Simulation summary

[HSE06] m-HfO₂, Hf vacancy defect next to Li at an interstitial site (remark: the host may rearrange around v_Hf–Li_i(+1)): net spin moment (charge +1) = 0 μB